First-principles data

| crystal | space group | case | method | remark | result |
|---|---|---|---|---|---|
| CsTlIrF6 | P312 | - | r²SCAN | - | absolute value of the spin moment μS at the Ir site (SOC included) 0.08 Bohr magnetons |
| IrRhScSn | I4̄m2 | - | r²SCAN | - | electric field gradient Vzz at Rh 1.14 ×10²¹ V/m² |
| Ba₃O₈P₂ | R3̄m | Na atom occupying a Ba lattice site, 6c site (0, 0, 0.21), most favorable growth conditions for this defect | r²SCAN with HSE06 band edges | - | formation energy at the VBM for charge state 0 1.18 eV |
| Cd4Se3S | Pmn21 | - | r²SCAN+rVV10 and r²SCAN | - | polaron-renormalised hole mass 1.3 m₀ |
| CuF₂O₃W | P2₁/m | - | r²SCAN | - | Cu RMS displacement per axis at 0 K 0.043 Å; W RMS displacement per axis at 0 K 0.027 Å; O RMS displacement per axis at 0 K 0.062 Å; F RMS displacement per axis at 0 K 0.061 Å |
| AgLaSb₂ | P4/nmm | - | r²SCAN+SOC | The undoped crystal's own electrons and holes change the coefficient by 10 μV/K or more up to 10²¹ per cm³ at 300 K, up to 10²¹ at 600 K and up to 10²¹ at 900 K, and the second set's often at heavier doping and lower temperature too. Those values, of which some even have their sign reversed, hang on the overlap, and on giving electrons and holes the same relaxation time. r2SCAN can close a real gap | undoped a-axis Seebeck coefficient at room temperature -19 μV K⁻¹; undoped a-axis Seebeck coefficient at 600 K -29 μV K⁻¹; undoped a-axis Seebeck coefficient at 900 K -31 μV K⁻¹ |
| Au3In on InGaAs2(110) | - | - | r²SCAN | - | interfacial energy σ 0.32 J m-2 |
| CKO₅Pu | P6₃/mmc | temperature: 300 K | r²SCAN | - | lattice thermal conductivity along the a axis 3.5 W m⁻¹ K⁻¹; lattice thermal conductivity along the b axis 3.5 W m⁻¹ K⁻¹; κ_lat (c axis) 1.2 W m⁻¹ K⁻¹ |